Simulation summary

otherwise H-passivated Si(110) surface, reaction SiH4(g) → SiH3* + H* (dissociative adsorption) at two top atoms that surface each other across a trough (bare Si and bare Si), 1.25 nm² surface cell; HSE06-D3(BJ)//r2SCAN+rVV10 (remark: not checked against measurements); reactant adsorption energy (negative if bound): -0.28 eV; E_rxn (product vs. separated reactants): -2.51 eV
α-cristobalite SiO2 cut along the (101) plane and hydroxylated to 4.9 Q³ Si–OH groups per nm², etch step (*O)2GeF2 + HCl(g) → (*O)GeClF2 + *OH (HCl breaking the Ge-O back bond; once the site has reacted with 1 HF; Ge in place of the reacting Si atom), 1.63 nm² surface cell; HSE06-D3(BJ)//r2SCAN+rVV10 with a ωB97M-V cluster correction (remark: not checked against measurements); E_ads of the reactant (negative if bound): -0.38 eV; energy of reaction (infinitely separated reactants to product): -0.37 eV
otherwise H-covered Ge(110), reaction PH2C(CH3)3(g) → PH2* + C(CH3)3* (dissociative adsorption) at two bonded surface atoms (bare Ge and bare Ge), 1.36 nm² cell; HSE06-D3(BJ)//r2SCAN+rVV10 (remark: not checked against measurements); reactant adsorption energy (negative if bound): -1.57 eV; E_rxn (product vs. separated reactants): -1.70 eV
β-Si3N4(0001) with 6.0 surface NH2 and 6.0 surface NH species per square nanometre, reaction N-H* + SiMe2(NMe2)2 → N-SiMe2(NMe2)* + HNMe2 (first ligand exchange), 1.50 nm² surface cell; RPBE//r2SCAN+rVV10 (remark: not checked against measurements); reactant adsorption energy (negative if bound): 0.31 eV; reaction energy after desorption of the gaseous product, relative to the separated reactants: 0.34 eV; energy change from the separated reactants to the separated products, at the energetically preferred site found: 0.24 eV; ΔE_rxn from the separated reactants to the adsorbed products, prior to desorption: 0.56 eV; desorption energy E_des (gaseous product): -0.22 eV
Si0.5Ge0.5(100)-(2×1), with one Cl on each dimer atom, etch step (*Si)SiCl3 + HCl(g) → *SiH + SiCl4(g) (HCl breaking the last Si-Si back bond; once the site has reacted with 2 HCl), 1.22 nm² surface cell; HSE06-D3(BJ)//r2SCAN+rVV10 (remark: not checked against measurements; includes the strain of a crowded layer; one random arrangement of the alloy); reactant adsorption energy before reaction (negative means binding): -0.18 eV; ΔE_r from isolated reactants to desorbed products: -1.23 eV; ΔE_rxn (separated reactants → adsorbed products, before desorption): -1.78 eV; desorption energy of the product molecule: 0.55 eV